| Compound | Symmetry | System | Method | Remark | Energy barrier E_b [eV] |
|---|---|---|---|---|---|
| Pd2Si | P-62m, #189 | migration of a lattice Pd atom into a neighboring V_Pd site, 2.97 Å hop from the Pd 3f site to a symmetry-equivalent site, Δr = (0.26, -0.26, 0) in fractional coordinates | DFT-r2SCAN | not checked against measurements; the crystal distorts easily, so it may depend on the cell; may depend on the cell's size | 2.40 |
| Mo5Si3 | I4/mcm | jump of one host Si atom into a neighboring Si vacancy, 3.33 Å jump with fractional vector 0.17, -0.17, -0.5, from the 8h Si site to an equivalent one | DFT-r2SCAN | not checked against measurements | 3.00 |
| Ta | Im-3m, #229 | hop of a single Re impurity into an adjacent Ta vacancy, 2.86 Å hop along (0.5, 0.5, 0.5) in fractional coordinates | DFT-PBEsol | not checked against measurements | 1.37 |
| ZrSi | Cmcm, #63 | migration of a lattice Zr atom into a neighboring V_Zr site, 3.44 Å hop along (0, 0.29, -0.5) in fractional coordinates | DFT-PBEsol | not checked against measurements | 4.85 |
| RhSi | P213 | jump of one host Si atom into a neighboring Si vacancy, 2.9 Å jump with fractional vector 0.18, 0.32, 0.5 | DFT-r2SCAN | not checked against measurements | 0.68 |
| Ir | Fm-3m, #225 | migration of a lattice Ir atom into a neighboring V_Ir site, 2.72 Å hop along (0, 0.5, 0.5) in fractional coordinates | DFT-r2SCAN | not checked against measurements | 2.67 |
| Rh | Fm-3m, #225 | hop of a single Ag impurity into an adjacent Rh vacancy, 2.69 Å hop along (0, 0.5, 0.5) in fractional coordinates | RPBE | not checked against measurements | 0.86 |
| Cu | Fm-3m, #225 | hop of a single Mn impurity into an adjacent Cu vacancy, 2.53 Å hop along (0, 0.5, 0.5) in fractional coordinates | DFT-PBEsol | not checked against measurements | 0.64 |
| Au | Fm-3m, #225 | hop of a single Si impurity into an adjacent Au vacancy, 2.92 Å hop along (0, 0.5, 0.5) in fractional coordinates | DFT-r2SCAN | not checked against measurements; another atom leaves its site on the way | 0.08 |
| W | Im-3m, #229 | hop of a single In impurity into an adjacent W vacancy, 2.74 Å hop along (0.5, 0.5, 0.5) in fractional coordinates | RPBE | not checked against measurements | 0.39 |
| Hf2Si | I4/mcm | jump of one host Si atom into a neighboring Si vacancy, 2.59 Å jump with fractional vector 0, 0, -0.5 | DFT-PBEsol | not checked against measurements | 1.64 |
| Ru | P63/mmc, #194 | hop of a single Co impurity into an adjacent Ru vacancy, 2.7 Å hop along (1, 1, 0) in fractional coordinates | RPBE | not checked against measurements | 1.47 |
| Mo | Im-3m, #229 | hop of a single Hf impurity into an adjacent Mo vacancy, 2.73 Å hop along (0.5, 0.5, 0.5) in fractional coordinates | DFT-r2SCAN | not checked against measurements | 1.06 |
| Al3Ni2 | P-3m1, #164 | migration of a lattice Al atom into a neighboring V_Al site, 2.73 Å hop from the Al 2d site to a symmetry-equivalent site, Δr = (0.33, 0.67, -0.3) in fractional coordinates | DFT-r2SCAN | not checked against measurements | 0.66 |
| AlRe2 | I4/mmm, #139 | migration of a lattice Al atom into a neighboring V_Al site, 4.22 Å hop along (-1, 1, 0) in fractional coordinates | RPBE | not checked against measurements | 7.55 |
| Al3Ni5 | Cmmm, #65 | migration of a lattice Al atom into a neighboring V_Al site, 3.31 Å hop between equivalent Al 4j sites, jump vector (0.5, 0.06, 0) in fractional coordinates, a < b | DFT-r2SCAN | not checked against measurements | 2.79 |